DFT results

α-quartz silica, arsenic dopant on an oxygen site; DD-RSH-CAM (remark: the carriers may be the host's own; a charge may not be stable; the host's gap may be too wide; this method missed its lab check); (4+/3+) transition level above the valence band 2.48 eV; (4+/3+) transition level below the conduction band 8.45 eV
full-Heusler Ni2ZrSn, r2SCAN-optimized geometry; r2SCAN + spin-orbit coupling + Boltzmann transport with a constant mean free path (remark: the same calculation in r2SCAN missed its lab check); apparent carrier concentration from the magnitude of the mean Hall coefficient at 295 K 1.90 ×10²² cm⁻³; Hall mobility at 295 K divided by the mean free path in nm 2.39 cm² V⁻¹ s⁻¹